Calculations on CrTiNbN3 in P3m1 with PET-OMat-S (machine-learned potential) yield a second-order elastic constant C44 of 153.9 GPa.
In experiments on BaZrSi3O9 (P-6c2), the density is 3.82 g/cm³ (bazirite) and a = 6.755, c = 9.98 Å (bazirite, synthetic). With GGA-PBE, we obtain for benitoite-type barium zirconium trisilicate a ρ_calc of 3.676 g/cc, an average nearest-neighbour interatomic distance of 1.752 Å, a lattice parameter a of 6.852 Å, a lattice parameter c of 10.15 Å and an average of the 6 shortest interatomic distances from the Zr site of 2.102 Å.